{"compound": "Cu (110), bare", "system": "reaction Hf(NMe2)4 → C8H23HfN4* + H* (by C-H scission; Hf(NMe2)4 = tetrakis(dimethylamido)hafnium) at a full inhibitor layer of aniline (bound by aniline → C6H6N* + ½ H2; 3.7 per nm²), less one molecule per cell,, cell footprint 1.08 nm², gas pressure set to 10 Pa", "method": "transition-state theory on optB88-vdW//r²SCAN+rVV10", "remark": "not checked against measurements; assumes that the H is carried off; with estimated vibrations", "log10 of net reaction events per site per second at 150 °C, disregarding competing reactions": 4.1, "log10 of net reaction events per site per second at 250 °C, disregarding competing reactions": 2.9, "log10 of net reaction events per site per second at 350 °C, disregarding competing reactions": 1.6}
{"compound": "bare TiN(100) surface", "system": "reaction 2 CH3SO3* → C2H6SO3* + SO3* at a full inhibitor layer of methanesulfonic acid (bound by MeSO3H → CH3SO3* + ½ H2; 5.6 per nm²), 1.78 nm² of surface per supercell", "method": "transition-state theory on rev-vdW-DF2//r²SCAN+rVV10", "remark": "r2SCAN+rVV10 missed its lab check on layers' densities and losses; faster ways of decomposing weren't searched; other bonds change too; the product can fall back, so it assumes a further step that takes 1 s; the products may lie far above their lowest places; with estimated vibrations", "log10 of net reaction events per site per second at 150 °C, disregarding competing reactions": -22.5, "log10 of net reaction events per site per second at 250 °C, disregarding competing reactions": -18.1, "log10 of net reaction events per site per second at 350 °C, disregarding competing reactions": -15.2, "log10 of net reaction events per site per second at 450 °C, disregarding competing reactions": -13.0}